Calculations on the cadmium-vacancy pair (Cd_Ga–v_N) in wurtzite GaN (charge +1, spin 1/2, about Cs symmetry, nucleus: Ga with 4 N at 1.93 to 1.99 Å, 5.16 Å from the atom with the most spin) with PBEsol on HSE06 geometries (remark: this charge is never the stable one; rough, as it's sensitive to the k-mesh; the isotropic part lacks core polarization) yield an isotropic ⁶⁹Ga hyperfine coupling a of 31.1 MHz and an axial ⁶⁹Ga hyperfine coupling b (A∥ = a + 2b) of 1.60 MHz.